{"compound": "FeGe2 (iron germanide)", "space_group": "P42/mnm", "method": "EV93", "strong-absorption edge at α = 10 × 10⁴ cm⁻¹ [eV]": 1.379, "589 nm reflectivity [%]": 46.72, "index of refraction at 589 nm": 4.943, "absorption index k at 589 nm": 1.337, "index of refraction at 193 nm": 1.298, "absorption index k at 193 nm": 2.680}
{"compound": "LiCu3TiTe4", "space_group": "P-43m", "method": "r²SCAN", "strong-absorption edge at α = 10 × 10⁴ cm⁻¹ [eV]": 1.779, "589 nm reflectivity [%]": 44.26, "index of refraction at 589 nm": 3.979, "absorption index k at 589 nm": 1.940, "index of refraction at 193 nm": 2.032, "absorption index k at 193 nm": 1.710}